orthorhombic iridium silicide IrSi (Pnma, No. 62), La dopant on an Ir site, chemical potentials bounded by the elemental phases or spontaneous vacancy formation, competing compounds not considered
functional: optB86b-vdW on r2SCAN geometries
remark: not checked against measurements
heat of solution of bulk lanthanum at the Ir-rich limit: 2.52 eV
heat of solution of bulk lanthanum at the Si-rich limit: 1.23 eV

iridium interstitial in amorphous Hf2Si2O5N2, charge state +2, E_F at midgap, averaged over the lowest-energy site of each cell
functional: DD-PBE0 on r2SCAN geometries
remark: not checked against measurements; a learned potential made the glass
solution energy relative to a free Ir atom: -2.90 eV

cubic hafnium carbide HfC (Fm-3m, No. 225), Zr dopant on a Hf site
functional: r2SCAN meta-GGA
remark: not checked against measurements
dissolution energy of Zr with elemental bulk Zr and Hf as reference states: 0.18 eV

Mo2C (Pbcn), Au on C's site, rich limits set by the pure elements or spontaneous vacancies, ignoring other compounds
functional: PBEsol on r2SCAN geometries
remark: not checked against measurements
heat of solution of bulk gold at the Mo-rich limit: 6.30 eV
heat of solution of bulk gold at the C-rich limit: 6.91 eV

AuAl2 (Fm-3m), Ni on Al's site
functional: RPBE on r2SCAN geometries
remark: not checked against measurements
dissolution energy of Ni with elemental bulk Ni and Al as reference states: 0.96 eV

cubic tantalum carbide TaC (Fm-3m, No. 225), Rh dopant on a Ta site
functional: RPBE on r2SCAN geometries
remark: not checked against measurements
dissolution energy of Rh with elemental bulk Rh and Ta as reference states: 3.65 eV

hexagonal tantalum nitride TaN (P-62m, No. 189), S trapped at a vacancy of N, S coordinated by 5 Ta and 2 N, vacancy formation energy included, S from H2S releasing H2, removed N referenced to elemental N
functional: PBEsol on rescaled r2SCAN geometries
remark: not checked against measurements
solution energy E_sol excluding zero-point energy: 4.30 eV
solution energy E_sol with r²SCAN ZPE: 4.25 eV

an extra Ir atom in amorphous Si4O5N2, charge 0, mean over cells' lowest sites
functional: DD-PBE0 on r2SCAN geometries
remark: not checked against measurements; a learned potential made the glass
solution energy relative to a free Ir atom: -3.84 eV

TiSi2 (Fddd), I trapped at a vacancy of Si, I next to 5 Ti and 9 Si, including the vacancy's formation, I taken from I2 gas, removed Si referred to the pure element
functional: PBEsol on rescaled r2SCAN geometries
remark: not checked against measurements
solution energy E_sol excluding zero-point energy: 2.22 eV
solution energy E_sol with r²SCAN ZPE: 2.25 eV

cubic titanium nitride TiN (Fm-3m, No. 225), Bi dopant on a Ti site, chemical potentials bounded by the elemental phases or spontaneous vacancy formation, competing compounds not considered
functional: optB86b-vdW on r2SCAN geometries
remark: not checked against measurements
heat of solution of bulk bismuth at the Ti-rich limit: 8.57 eV
heat of solution of bulk bismuth at the N-rich limit: 6.06 eV

rhodium interstitial in amorphous SnO2, charge state +3, E_F at midgap, averaged over the lowest-energy site of each cell
functional: PBEsol on r2SCAN geometries
remark: not checked against measurements; a learned potential made the glass; charge or spin leaves the guest in some cells; this method may prefer other sites
dissolution energy relative to bulk Rh: -2.06 eV
solution energy relative to a free Rh atom: -8.73 eV

tetragonal iridium oxide IrO2 (P42/mnm, No. 136), P trapped at a vacancy of O, P with 3 Ir and 1 O neighbors, including O vacancy formation, chemical potentials from gaseous P2 for P and the pure element for O
functional: PBEsol on rescaled r2SCAN geometries
remark: not checked against measurements
solution energy E_sol excluding zero-point energy: 1.67 eV
solution energy E_sol with r²SCAN ZPE: 1.74 eV